Crystal	Case	Method	Remark	Result
a free-standing (111) film of 6 cation layers cut from polar orthorhombic (Pca21) HfO2	polar axis c, with 1 × (OH⁻ added on the positive face and H⁺ added on the negative face), doped with 2 Y for Hf and 1 O vacancy per 45 Å² cell, dopants in the outermost cation layer at the polarization's negative face	LDA on r2SCAN+rVV10 geometries	not checked against measurements; includes a lasting rearrangement of the host	E_sol (from bixbyite Y2O3, releasing m-HfO2) -0.533 eV per Y
a free-standing (111) film of 6 cation layers cut from monoclinic (P21/c) Hf0.5Zr0.5O2	Hf and Zr in alternate planes, bare, doped with 2 Y for Hf and 1 O vacancy per 49 Å² cell, dopants in the second cation layer	one-shot HSE06 on r2SCAN+rVV10 orbitals and geometries	not checked against measurements	E_sol (from bixbyite Y2O3, releasing m-HfO2) 0.060 eV per Y
free-standing (101) slab of tetragonal (P42/nmc) ZrO2 with 6 cation layers	3.6 × 3.6 × 5.2 Å indexing cell, bare, 1 Zr replaced by Y and 1 H in interstitial sites per 45 Å² cell, dopants in the second cation layer	PBEsol on r2SCAN+rVV10 geometries	not checked against measurements	dissolution energy of bixbyite Y2O3 and H2O in the host, releasing monoclinic ZrO2 -0.218 eV per Y; dopant-induced shift in the vacuum-level step ΔE_vac (dopant side minus far side) 0.28 eV